Calculated properties

1. BiSbSeTe₂, free-standing 2D crystal: r2SCAN+rVV10 (remark: doubtful) ionization energy 5.32 eV
2. Co₂FeMnNi₂Pt₂ [Pmmm], superlattice, 1/1 stacking: BLYP DOS within ~0.4 eV of E_F 0.974 states/eV per atom, degree of spin polarisation around E_F -40.34 %, largest on-site spin moment 3.448 μ_B
3. Al₄Co₂IrNi [P4/mmm], superlattice, 2/2 stacking: PBEsol E_f -0.70 eV/atom
4. ordered In₀.₅Ga₀.₅Te, free-standing 2D crystal, bilayer, one layer rotated by 180°, Te directly above Te: SCAN (remark: doubtful) ionization energy 5.43 eV